Calculated properties

With r2SCAN+rVV10, we obtain for a neutral palladium vacancy defect in intermetallic CaMg11Pd in C2/m, monoclinic (52 atoms per supercell, pure elements as reference) (remark: doubtful: it includes the strain energy of another functional's geometry) a ΔEf of 2.41 eV.
With vdW-DF3-opt2, we obtain for the (010) facet of Ba6NO3F2 in C2/m, monoclinic (17.6 Å slab) (remark: doubtful: it includes the strain energy of another functional's geometry) a surface energy σ of 0.51 J m⁻².
Calculations on the (010) facet of Ti2Se3 (titanium selenide) in P21/m, monoclinic (5.3 Å slab) with r2SCAN yield a mean nearest-neighbor separation of 2.440 angstrom, a separation of the film's two opposite outermost atomic planes of 4.295 angstrom and a shortest nearest-neighbor distance of 2.352 angstrom.
With PBEsol, we obtain for a neutral magnesium antisite on the titanium site in inverse spinel dimagnesium titanate in Imma, orthorhombic (28-atom simulation cell) a mean outward relaxation of the nearest neighbours around the defect of 0.091 angstrom and a maximum atomic displacement in the host lattice of 0.115 angstrom.
Calculations on the (110) facet of intermetallic Sc5SnBi4 in I4/m, tetragonal (19.8 Å slab) with PBEsol yield an average DOS within approximately ±0.2 eV of the Fermi level of 0.389 states/eV per atom.
With LDA, we obtain for a film with its surfaces parallel to the (010) planes of Hf2S3 (hafnium sulfide) (≈11 Å thick, S → Te substitution at the outermost S sites) an E_vac − EF of 4.35 eV.
Calculations on a neutral Pt-on-V antisite in a sheet of PtV2Te6 (27-atom cell) with MS-B86bl (remark: doubtful) yield a net spin magnetisation per cell of 6.982 μB.
With PET-OMat-S (machine-learned potential), we obtain for VNi2Si3 (vanadium nickel silicide) in P-4m2, tetragonal a formation energy per atom of -0.35 eV/atom.
With HSE06, we obtain for the (010) surface of Ca2NiCuSn4 in Amm2 (10.9 Å film) (remark: doubtful: it includes the strain energy of another functional's geometry) a surface energy σ of 0.72 J m⁻².
With HSE06, we obtain for Cd2Zn2Se3Te in C2, monoclinic a theoretical largest gap near EF of 1.751 eV and a theoretical ε(lowest unoccupied) − ε(highest occupied) of 1.751 eV.
With HSE06, we obtain for the (10-10) facet of Sc2C (discandium carbide) in P-3m1, trigonal (14.2 Å slab) (remark: doubtful: it includes the strain energy of another functional's geometry) a surface energy σ of 1.62 J m⁻².
With HSEsol, we obtain for a substitutional vanadium impurity at the titanium site in TiS (titanium monosulphide) in P63/mmc, hexagonal (1 in every 18 substituted) an average DOS within approximately ±0.4 eV of the Fermi level of 0.372 states/eV per atom.